Na2ScTiS4 in P2/m by SevenNet-0 (machine-learned potential) => average volume per atom 19.4 A^3/atom